Computed values

Calculations on an O atom (bonded to 1 In, 1 Ga and 1 Zn; 3.17 Å from the defect) at an O vacancy holding one H (charge +1; as H on metal; the missing O was bonded to 1 In, 1 Ga and 1 Zn; nearest metals Zn at 1.8 Å, In at 2.0 Å, Ga at 2.8 Å, Zn at 3.0 Å and Zn at 3.3 Å) in amorphous InGaZnO4 of low density (5.24 g/cm³) with HSE06 on r2SCAN geometries (remark: such values missed their lab check; a learned potential made the glass; the structure isn't a minimum in HSE06) yield a C_Q (e²qQ/h) of ¹⁷O of 5.36 MHz.